film of Pb on Si(100) by r²SCAN → interface energy 0.860 J/m²
P-3m1 BaMg2P2(10-11) on Fm-3m GeTe(100) by r2SCAN+rVV10 → work of separation 0.738 J/m², shortest distance across 2.55 Å, interface dipole -1.51 eV
film of NaBr(100) on LaOBr(001) by r2SCAN+rVV10 → work of separation 0.364 J/m², shortest distance across 2.87 Å, interface dipole -0.369 eV
monolayer WSe2 on Au(111) by r2SCAN+rVV10 with HSE06 band edges (remark: this method failed a lab check: a barrier's change between two contacts, against spectra) → electron barrier 0.925 eV, hole barrier 0.824 eV
I-4 Ni3P(100) on I4/mcm Ba3TiS5(001) by r2SCAN+rVV10 with HSE06 band edges (remark: this method failed a lab check: a barrier's change between two metals on one substrate) → electron barrier 0.797 eV, hole barrier 1.41 eV
LaInO₃(100) (orthorhombic perovskite structure) with an Au(111) overlayer by r2SCAN+rVV10 with HSE06 band edges → electron barrier 2.01 eV
film of InGaAs₂(100) [zincblende (110)] on ZnTe(110) by r2SCAN+rVV10 → work of separation 1.16 J/m², shortest distance across 2.42 Å, interface dipole 0.0898 eV
film of Al(111) on Mg₄Ta₂O₉(0001) by r2SCAN+rVV10 (remark: this method failed a lab check: work of separation) → work of separation 0.614 J/m²
CdI2 on PtSeS by HSE06 with r2SCAN's spin-orbit shift → calculated lower sheet's gap 2.11 eV, calculated upper sheet's gap 3.12 eV
Tc/amorphous HfO₂ interface by r2SCAN with HSE06 band edges (remark: a learned potential made the glass; doubtful) → hole barrier 3.83 eV
film of SrP(101̄0) on AgCl(100) by r2SCAN+rVV10 → work of separation 1.53 J/m², shortest distance across 2.42 Å, interface dipole -1.04 eV
Fm-3m MgSe(100) on P41212 MgAs4(100), fit 2 by r2SCAN+rVV10 with HSE06 band edges → valence offset (film less substrate) -0.338 eV, conduction offset (film less substrate) 0.796 eV
film of Ga(111) on Ta₂AlC(0001) by r2SCAN+rVV10 → work of separation 3.93 J/m², shortest distance across 2.73 Å, contact potential -0.641 eV
I-42d AgInSe2(101) on P3221 SiO2(10-10) by r2SCAN+rVV10 → shortest distance across 2.05 Å
Si(111) covered by BaCO₃(100), lattice match 2 by r2SCAN+rVV10 with HSE06 band edges → valence offset (film less substrate) -3.57 eV, conduction offset (film less substrate) 1.58 eV
MnBi(101̄0)/Cs₂GeF₆(110) by r2SCAN+rVV10 with HSE06 band edges (remark: this method failed a lab check: a barrier's change between two metals on one substrate) → electron barrier 2.64 eV, hole barrier 6.16 eV